Within HSE06, a (100) thin film of Ni2InSn2 (~9 Å thick ({100} of the parent tetragonal lattice), outermost Sn replaced by Si) is found to have a theoretical E_gap of 0.00 eV.
Within HISS, the (010) surface of Ca2MgPAs (Cmc21) (7.9 Å film) is found to have a theoretical E_gap of 1.79 eV.
Within HSE06+D3(BJ), a two-dimensional crystal of Cu2Sb2S5 (C2/m, No. 12) (2-layer-thick film) is found to have a theoretical E_gap of 0.00 eV.
Within GW (G0W0@r2SCAN), Cu3AgGa2Al2Te8 (C2, No. 5) is found to have a theoretical E_gap of 0.91 eV.
Within HSEsol, a (10-11) slab of Na2ThP2 (P-3m1, No. 164) (film thickness 10.1 Å) is found to have a theoretical E_gap of 1.82 eV.
Within HISS, a (110) thin film of Ti4MnIr (t ≈ 8 Å, outermost Ir atoms replaced with Co) is found to have a theoretical E_gap of 0.00 eV.
Within BEEF-vdW, a (10-10) slab of YbNiAl (P-62m, No. 189) (film thickness 11.4 Å) (remark: 4f levels left out) is found to have a theoretical E_gap of 0.00 eV.
Within HSE06, a (010) slab of double perovskite LiLa2NbO6 (film thickness 8.6 Å) is found to have a theoretical E_gap of 4.78 eV.
A (100) slab of Mn2Fe5Al (I4/mmm, No. 139) (film thickness 7.7 Å) was studied in HSE06, where its theoretical E_gap equals 0.00 eV.
WRuNi2 (I-4m2) was studied in PBEsol, where its theoretical E_gap equals 0.00 eV.
Within v2-sregTM, ZrNbTe4 (C2/m, No. 12) is found to have a theoretical E_gap of 0.00 eV.
Within MS-PBEl, W2B3 (Imm2, No. 44) is found to have a theoretical E_gap of 0.00 eV.
Within r2SCAN, a (100) slab of YZrGe (I4/mmm, No. 139) (film thickness 8.2 Å) is found to have a theoretical E_gap of 0.00 eV.
Sc2Ge (P4/nmm, No. 129) was studied in LDA, where its theoretical E_gap equals 0.00 eV.
Within HSE06, a (110) slab of Hf4ZrC5 (I4/m, No. 87) (film thickness 20.7 Å) is found to have a theoretical E_gap of 0.00 eV.
Sc2Fe3RuC2P2 (Cm, No. 8) was studied in r2SCAN, where its theoretical E_gap equals 0.00 eV.
Within MGGAC, a (110) slab of Ti4IrCu (P4/mmm, No. 123) (film thickness 4.2 Å) is found to have a theoretical E_gap of 0.00 eV.
A (101) slab of RuNi2Al3 (P4/mmm, No. 123) (film thickness 11.2 Å) was studied in BLYP, where its theoretical E_gap equals 0.00 eV.
MnPSe4 (C2/m, No. 12) was studied in PBEsol, where its theoretical E_gap equals 0.00 eV.
A (110) slab of Ga2GeS (I-42d, No. 122) (film thickness 7.9 Å) was studied in r2SCAN, where its theoretical E_gap equals 1.23 eV.
Within HSE06, a (001) slab of NiSbTe (P213, No. 198) (film thickness 9.4 Å) is found to have a theoretical E_gap of 0.00 eV.
Within HSE06, a (100) slab of Li2GeF6 (P42/mnm, No. 136) (film thickness 9.2 Å) is found to have a theoretical E_gap of 5.68 eV.
Within HSE06, Al2In2PAsSb2 (Amm2, No. 38) is found to have a theoretical E_gap of 0.85 eV.
TiCrAs (P-62m, No. 189) was studied in HSE06, where its theoretical E_gap equals 0.00 eV.
The (100) surface of NiAl2 (I4/mmm) (4.0 Å film) was studied in HSE03, where its theoretical E_gap equals 0.00 eV.
Within HSE06, Rh4Ni5 (I4/mmm, No. 139) is found to have a theoretical E_gap of 0.00 eV.
Within HSE06, a (11-20) slab of Ti2Mo3 (R-3m, No. 166) (film thickness 8.8 Å) is found to have a theoretical E_gap of 0.00 eV.
Within r2SCAN, the (010) surface of Ca6Pd5Ag (Cmmm) (22.3 Å film) is found to have a theoretical E_gap of 0.00 eV.
Nb2AuC (R3m, No. 160) was studied in BLYP, where its theoretical E_gap equals 0.00 eV.
Within HSE06, a (010) slab of MgZn2Se2Te (Cm, No. 8) (film thickness 8.3 Å) is found to have a theoretical E_gap of 3.09 eV.
Within PBEsol, a (100) slab of CoIn2 (Fddd, No. 70) (film thickness 7.7 Å) is found to have a theoretical E_gap of 0.00 eV.
Within HSE06, ScVAs2O8 (C2/m, No. 12) is found to have a theoretical E_gap of 3.30 eV.